Simulation summary

Task: estimate the DFT-r2SCAN result for BaThW4Si4C2 [P4/mmm].
Answer: total magnetic moment per atom 0.00 Bohr magnetons per atom

Task: estimate the r2SCAN+rVV10 result for Al₆MgNaTe₁₀ [P1, no. 1].
Answer: crystallographic density D_x 4.29 g/cc, energy relative to competing phases 31 meV per atom and E_coh 3.43 eV atom⁻¹